[GFN1-xTB (tight binding)] GaAlP2 (I-42d), +3% biaxial strain in the (001) plane: mean atomic volume = 22.5 Å^3/atom
[r2SCAN+D3(BJ)-ATM] Br2 O2 Sr2 Zn1 (#12), +1% isotropic strain within the (100) plane: theoretical band gap = 4.23 eV
[PET-MAD-S 1.6 (machine-learned potential)] BaLaPd2Ga2 intermetallic (#164): isotropic shear modulus μ (Hill approximation) = 11.93 GPa, Young's modulus (Voigt–Reuss–Hill average) = 33.62 GPa, c11 = 85.98 GPa, c12 = 69.85 GPa, c13 = 49.48 GPa, c33 = 65.15 GPa
[optB88-vdW] Br2 Cd1 Cl4 Rb1 Sb1 (#5) (remark: doubtful: it includes the strain energy of another functional's geometry): ΔE_mix vs. P312 RbCdSbCl6 and P312 RbCdSbBr6 = -2.213 meV atom⁻¹
[MACE-MPA-0 (machine-learned potential)] MgSn (Pm-3m): formation energy from the elements = -0.09 eV per atom
[PET-OMAD-S (machine-learned potential)] MoTaW4 intermetallic (#65): isotropic shear modulus μ (Hill approximation) = 103.4 GPa, Young's modulus (Voigt–Reuss–Hill average) = 274.9 GPa, ν_VRH = 0.330, longitudinal wave velocity of the polycrystalline aggregate = 4.807 km/s, S-wave velocity of the polycrystalline material = 2.424 km/s, Debye temperature derived from elastic moduli = 321.6 K
[PBEsol+DMFT] Ti4AlSiC2 (P-6m2): maximum long-time d-shell magnetic moment in the paramagnetic phase = 0.086 μ_B, highest instantaneous on-site magnetic moment of the d electrons = 1.566 μ_B, quasiparticle mass enhancement = 1.102
[r²SCAN] CoMn intermetallic (#221) (remark: without LO-TO splitting): highest-frequency Γ mode without LO–TO splitting = 279 cm-1
[r²SCAN] Zr2Co2Zn intermetallic (#12) (remark: doubtful: the cells may be in different spin or electronic states, so their differences needn't come from the stated change): electronic density of states near the Fermi level (within about 0.4 eV) = 0.851 states/eV per atom, maximum zone-centre vibrational frequency of the computational cell = 251.8 cm-1
[PET-MAD-S 1.6 (machine-learned potential)] RbKF2 (Fm-3m) (remark: without LO-TO splitting): highest-frequency Γ mode without LO–TO splitting = 198 cm-1
[GGA-PBEsol] Mg5TiSn2 intermetallic (#21): mean atomic volume = 20.9 Å^3/atom
[optB88-vdW] Ba2CuZnGa2 intermetallic (#187): electronic density of states near the Fermi level (within about 0.2 eV) = 1.101 states/eV per atom